crystal  functional  remark  ΔH_r at 298 K [eV]
the reaction IrH(PF3)4(g) + 5 Al(CH3)3(g) + 13 H2(g) → IrAl(s) + 4 AlF3(g) + 15 CH4(g) + 4 PH3(g)  ωB97M-V with measured sublimation enthalpies and rev-vdW-DF2's formation energy of the solid  this method missed its lab check  -17.13